We ran DFT (r2SCAN) on AuHfInPd (F-43m) and found that its N(E<sub>F</sub>) is 0.39 per eV per atom. We ran DFT (r2SCAN) on MoRuP (Pnma) and found that its N(E<sub>F</sub>) is 0.41 per eV per atom. When V4AlSn (P4/mmm) is calculated with DFT (r2SCAN), the N(E<sub>F</sub>) is 0.93 per eV per atom. When NiPt (Cmcm) is calculated with DFT (r2SCAN), the N(E<sub>F</sub>) is 0.99 per eV per atom. We ran DFT (r2SCAN) on niobium tin carbide MAX phase and found that its N(E<sub>F</sub>) is 0.41 per eV per atom. When Ca<sub>2</sub>CuSr<sub>3</sub> (Immm) is calculated with DFT (r2SCAN), the N(E<sub>F</sub>) is 0.83 per eV per atom. We ran DFT (r2SCAN) on LaPd<sub>2</sub>Si<sub>2</sub> (P4/nmm) and found that its N(E<sub>F</sub>) is 0.50 per eV per atom. When Ir<sub>2</sub>RuY<sub>3</sub> (P-3m1) is calculated with DFT (r2SCAN), the N(E<sub>F</sub>) is 0.36 per eV per atom. We ran DFT (r2SCAN) on Ti4CoBi2 (I4/mcm) and found that its N(E<sub>F</sub>) is 0.38 per eV per atom. When Au2CuAl (C2/m) is calculated with DFT (r2SCAN), the N(E<sub>F</sub>) is 0.25 per eV per atom. When In<sub>2</sub>ZnZr (P4/mmm) is calculated with DFT (r2SCAN), the N(E<sub>F</sub>) is 0.25 per eV per atom. When Ca<sub>3</sub>N<sub>8</sub>Nb<sub>3</sub>Ti (R-3m) is calculated with DFT (r2SCAN), the N(E<sub>F</sub>) is 0.17 per eV per atom. We ran DFT (r2SCAN) on CaPt<sub>5</sub>Sb (R-3) and found that its N(E<sub>F</sub>) is 0.74 per eV per atom. When In<sub>6</sub>PdSr (P4/mmm) is calculated with DFT (r2SCAN), the N(E<sub>F</sub>) is 0.31 per eV per atom. When Zr2Ta4Al3C3 (C2/c) is calculated with DFT (r2SCAN), the N(E<sub>F</sub>) is 0.35 per eV per atom. When Au<sub>4</sub>Pd (C2/m) is calculated with DFT (r2SCAN), the N(E<sub>F</sub>) is 0.27 per eV per atom. We ran r2SCAN+rVV10 on Ba2Sn3Bi2 (C2/m) and found that its N(E<sub>F</sub>) is 0.50 per eV per atom. We ran DFT (r2SCAN) on In<sub>5</sub>Rh<sub>6</sub>Zr (Cmmm) and found that its N(E<sub>F</sub>) is 0.30 per eV per atom. We ran DFT (r2SCAN) on NPS<sub>2</sub>Sc<sub>4</sub> (P2/m) and found that its N(E<sub>F</sub>) is 0.34 per eV per atom. We ran DFT (r2SCAN) on B<sub>4</sub>Ir<sub>3</sub>Mg<sub>2</sub>Rh<sub>3</sub> (Pm) and found that its N(E<sub>F</sub>) is 0.18 per eV per atom. When Ga<sub>3</sub>MgY<sub>2</sub>Zn<sub>4</sub> (P-4m2) is calculated with DFT (r2SCAN), the N(E<sub>F</sub>) is 0.29 per eV per atom. We ran DFT (r2SCAN) on CrFeGaC (P-3m1) and found that its N(E<sub>F</sub>) is 0.14 per eV per atom. When Ir<sub>3</sub>Si<sub>4</sub> (Pnma) is calculated with DFT (r2SCAN), the N(E<sub>F</sub>) is 0.11 per eV per atom. We ran DFT (r2SCAN) on YRhZn11 (C2/m) and found that its N(E<sub>F</sub>) is 0.32 per eV per atom.